Compound  Symmetry  Functional  Result
Ca6SeTe2S3  C2  HSE06  mean distance from Te to its 6 nearest neighbours 3.087 Å; mean distance from S to its 6 nearest neighbours 2.931 Å
SbTe2Se3  Pm  r2SCAN  mean distance from Te to its 6 nearest neighbours 3.058 Å; mean distance from Se to its 6 nearest neighbours 3.164 Å
Sr2CaSnTeSe3  Pm  r2SCAN  mean distance from Te to its 6 nearest neighbours 3.196 Å; mean distance from Se to its 6 nearest neighbours 3.107 Å
MgCa4Te4S  Immm  HSE06  mean distance from Te to its 6 nearest neighbours 3.127 Å